First-principles data

r²SCAN with HSE06 band edges gives Al on Ge's site in BaGeO3 [P212121] (in the growth that favours it most) a formation energy with Fermi level in mid gap of 0.98 eV.
r²SCAN predicts that hexagonal Zr-Ni-Au-Al compound Zr3NiAu2Al3 [P-62m, No. 189] has a field gradient Vzz (Au) of -17.1 ×10²¹ V/m², a field gradient's asymmetry (Au) of 0.00, a quadrupole coupling size (Au) of 226 MHz and a highest NQR line (Au) of 113 MHz.
HSE06 + spin-orbit coupling gives electrons in Ge2TeSe [R-3m] a Seebeck coefficient at 600 K (doping 1e+18 per cm³) of -520 μV/K, a Seebeck coefficient at 600 K (doping 1e+19 per cm³) of -433 μV/K, a Seebeck coefficient at 600 K (doping 1e+20 per cm³) of -270 μV/K and a Seebeck coefficient at 600 K (doping 1e+21 per cm³) of -148 μV/K.
r²SCAN predicts that orthorhombic V-W-Al compound V2WAl [Ama2, No. 40] has an energy above hull of 71 meV/atom.
r²SCAN with HSE06 band edges predicts that Cr_W in gamma-Bi2WO6 has a transition level below conduction band (-3/-4) of 0.20 eV.
r²SCAN+rVV10 gives Im-3m Nb(110) on P-62m Pd2Si(10-10) a work of separation of 3.84 J/m², a shortest distance across of 2.57 Å and a contact potential of -0.03 eV.
r²SCAN + spin-orbit coupling gives rhombohedral rubidium beryllium molybdenum fluoride (RbBe2MoF8) [R-3, No. 148] an orbital moments (spins along c, Mo) of -0.069 μB and an orbital moments (spins along a, Mo) of -0.074 μB.
r²SCAN + spin-orbit coupling gives rhombohedral La-Cr-Al compound La2CrAl3 [R-3m, No. 166] an orbital moments (spins along c, La) of -0.013 μB and an orbital moments (spins along a, La) of -0.007 μB.